Formula	Space group	Functional	Result
orthorhombic CsMoO$_2$(PO$_4$)	#70	r2SCAN meta-GGA	elastic constant (C11) 70.6 GPa; elastic constant (C12) 32.2 GPa; elastic constant (C13) 37.3 GPa; elastic constant (C22) 84.4 GPa; elastic constant (C23) 21.5 GPa; elastic constant (C33) 124 GPa
rhombohedral PbNiF$_6$	#148	r2SCAN+U	mean Bader charge (Pb) 2.53 e; mean Bader charge (Ni) 1.55 e; mean Bader charge (F) -0.68 e
monoclinic C$_6$H$_5$HgN$_5$S$_2$	#15	r2SCAN+rVV10	nearest neighbours (N–H) 1.01 Å; nearest neighbours (C–H) 1.08 Å; nearest neighbours (C–N) 1.17 Å; nearest neighbours (C–S) 1.65 Å; nearest neighbours (Hg–N) 2.44 Å
rhombohedral Rb$_6$ZrF$_{12}$	#148	r2SCAN meta-GGA	mean Bader basin volume (Rb) 26.3 Å³; mean Bader basin volume (Zr) 9.9 Å³; mean Bader basin volume (F) 18.1 Å³
hexagonal Sr$_3$AuIn$_3$Ge$_2$	#189	r2SCAN meta-GGA	absorption of a small sphere in water (400 to 700 nm) 15 μm²/μm³; absorption of a small sphere in water (700 to 1350 nm) 3.3 μm²/μm³
monoclinic HgReO$_4$	#14	r2SCAN+rVV10	hole mass (along b) 1.6 m_e; hole mass (at 5° from a) 4.0 m_e; hole mass (at 5° from the normal to the ab plane) 29 m_e
orthorhombic perovskite RbNbO$_3$	-	r2SCAN meta-GGA	bulk over shear modulus 2.27; longitudinal sound speed 5.22 km/s; transverse sound speed 2.75 km/s; mean sound speed 3.08 km/s; Debye temperature 382 K; minimum lattice thermal conductivity 1.0 W/(m K)
cubic TaPtAl	#216	r2SCAN meta-GGA	electron density of states mass 0.53 m_e; effective density of conduction states at 300 K 9.8e+18 per cm³; distance to the next conduction band 0.47 eV; hole mass 0.34 m_e; hole density of states mass 3.1 m_e; effective density of valence states at 300 K 1.4e+20 per cm³